Calculated properties

* Y4CBiSb [Cmcm]: r2SCAN+rVV10 (remark: metallic, and in good metals electrons carry most of the heat) bulk-to-shear modulus ratio 2.15, longitudinal sound velocity 4.24 km/s, shear wave velocity 2.27 km/s, Debye sound velocity vD 2.54 km/s, θ_Debye 256 K, lower limit of lattice thermal conductivity 0.56 W m⁻¹ K⁻¹
* Ba2YGeTe5 [Cmc2_1]: r2SCAN+rVV10 electric field gradient Vzz at Y -3.20 ×10²¹ V/m², EFG asymmetry (Y) 0.96, electric field gradient Vzz at Ge -6.63 ×10²¹ V/m², EFG asymmetry (Ge) 0.67, magnitude of the Ge quadrupole coupling constant 31.4 MHz, highest ν_NQR(Ge) 5.04 MHz
* intermetallic Pt2Cu2Au3 [P-1]: r2SCAN bare intraband plasma frequency ħω_p 5.65 eV, lowest principal unscreened plasma frequency 5.28 eV, lowest plasmon frequency 23.86 eV, −ε1/ε2 at 633 nm 0.48, total solar absorptance of an opaque surface 34 %, daylight transmission at 10 nm thickness 26 %
* Ca2Au6Si3 [P-62m]: r2SCAN electric field gradient Vzz at Ca 1.22 ×10²¹ V/m², EFG asymmetry (Ca) 0.00, magnitude of the Ca quadrupole coupling constant 1.21 MHz, highest ν_NQR(Ca) 0.259 MHz, electric field gradient Vzz at Si 1.03 ×10²¹ V/m², EFG asymmetry (Si) 0.32
* strontium copper oxide (Sr2Cu3O5) [Cmmm]: r2SCAN shifted to the HSE06 gap refractive index extrapolated to infinite wavelength 2.38, optical permittivity ε_opt 5.65, refractive index n (λ = 589 nm) 2.62, long-wavelength birefringence 0.899, birefringence Δn at 589 nm 1.252, reciprocal dispersive power 6.1
* intermetallic FeRh6Pt2 [P4_2/mnm]: r2SCAN minimum Rh–Pt interatomic distance 2.67 angstrom, minimum Fe–Pt interatomic distance 2.68 angstrom
* scandium ruthenium platinum silicide (Sc2RuPt3Si4) [P-4m2]: r2SCAN 3p orbital population per Si atom (occupied states) 2.9, occupied Si 3p band centre relative to EF -4.50 eV
* RbScSiO4 [P2_1/m]: r2SCAN average Bader charge of Rb 0.88 e, average Bader charge of Sc 2.11 e, average Bader charge of Si 3.29 e, average Bader charge of O -1.57 e
* cesium bismuth selenide (Cs3BiSe3) [P2_13]: HSE06 calculated direct band gap 2.84 eV, calculated band gap including spin-orbit coupling 2.54 eV, calculated smallest same-k valence-to-conduction gap with SOC 2.54 eV
* CaCuP2O7 [P-1]: r2SCAN energy offset ΔE to the next same-spin valence band 0.04 eV
* vanadium gallium phosphide (V6Ga2P) [P-62m]: r2SCAN V 3d PDOS at EF (states/eV/V atom) 0.78, Ga 4s PDOS at EF (states/eV/Ga atom) 0.011, Ga 4p PDOS at EF (states/eV/Ga atom) 0.13, P 3p PDOS at EF (states/eV/P atom) 0.044
* intermetallic InBi4 [C2/m]: r2SCAN+rVV10 average Bader charge of In 0.21 e, average Bader charge of Bi -0.05 e
* calcium zirconium platinum phosphide (Ca2ZrPt7P3) [I-4m2]: r2SCAN average Bader charge of Ca 1.45 e, average Bader charge of Zr 1.98 e, average Bader charge of Pt -0.62 e, average Bader charge of P -0.17 e
* C13H9AuCl3N [P-1]: HSE06 calculated direct band gap 2.14 eV, calculated band gap including spin-orbit coupling 2.14 eV, calculated smallest same-k valence-to-conduction gap with SOC 2.21 eV
* strontium palladium silicide (SrPd3Si2) [P6/mmm]: r2SCAN plasma frequency ωp 4.99 eV, Fermi velocity vF (rms) 5.77 ×10⁵ m/s, ρλ 13.0 ×10⁻¹⁶ Ω m², minimum plasma energy ħω_p 3.88 eV, maximum Drude plasma frequency 6.67 eV, ρλ product along the best axis 8.18 ×10⁻¹⁶ Ω m²
* C3H9F6N3O2V2 [P222_1]: r2SCAN+U+rVV10 average vanadium spin moment with its induced spin polarisation included 1 Bohr magnetons
* CaRh6SiP3 [P-6m2]: r2SCAN real part of the dielectric constant at a wavelength of 633 nm 5.7, imaginary part of the dielectric constant at a wavelength of 633 nm 22
* intermetallic SrNi5Sn2 [Immm]: r2SCAN Sr 4d PDOS at EF (states/eV/Sr atom) 0.44, Ni 3d PDOS at EF (states/eV/Ni atom) 0.93, Sn 5s PDOS at EF (states/eV/Sn atom) 0.056, Sn 5p PDOS at EF (states/eV/Sn atom) 0.57
* Sr2Pd3Ge4Si [P-4m2]: r2SCAN average Bader charge of Sr 1.40 e, average Bader charge of Pd -0.74 e, average Bader charge of Ge -0.11 e, average Bader charge of Si -0.13 e
* Pd3PtAs2 [Cmc21]: r2SCAN DOS(EF) 0.31 per eV per atom
* intermetallic La4Ni2Zn3 [P2/m]: r2SCAN CIELAB lightness L* 81, a* coordinate in CIELAB color space 0.00, b* value 2, CIELAB chroma 2
* rubidium gold chloride (Rb3AuCl2) [I4/mmm]: r2SCAN+rVV10 me* 0.49 m0
* silver plutonium fluoride (Ag2PuF6) [Immm]: r2SCAN atomic volume 15.0 Å³ per atom
* Ca2IBr3 [R-3m]: r2SCAN+rVV10 hole effective mass in the ab plane 2.3 m0, hole mass parallel to the c-axis 0.61 m0
* Sr6BiAl(BO3)6 [R-3]: r2SCAN with spin–orbit coupling r2SCAN+SOC band gap 3.72 eV
* Rb3Mn2Cl4F3 [Imm2]: HSE06 calculated direct band gap 5.62 eV
* MgAlON [Pca21]: r2SCAN effective electron mass in the b direction 0.33 m0, a-axis electron effective mass 0.35 m0, electron mass parallel to the c-axis 0.35 m0
* U2S3I2 [C2/m]: r2SCAN+rVV10 effective density of states for holes at T = 300 K 5.7e+19 cm^-3, energy offset ΔE to the next same-spin valence band 0.01 eV, splitting between the highest spin-up and highest spin-down valence states 0.32 eV
* lead cadmium oxide (PbCdO3) [Pnma]: r2SCAN minimum Pb–O interatomic distance 2.15 angstrom, minimum Cd–O interatomic distance 2.24 angstrom
* CaScPt2Zn [I-4m2]: r2SCAN shear modulus μ 27.3 GPa, Young modulus 74.9 GPa, Poisson's coefficient ν 0.37, mass per unit volume 8.91 g/cc, bulk modulus under hydrostatic loading 95.6 GPa, universal elastic anisotropy (AU) 0.84
* intermetallic In5Sn2 [C2/m]: r2SCAN spectral width of the hyperbolic regime 0.00 eV, mean interband ε″ (800–2500 nm) 56
* lithium lead neptunium oxide (Li2Pb2NpO6) [P-3]: HSE06 calculated direct band gap 3.33 eV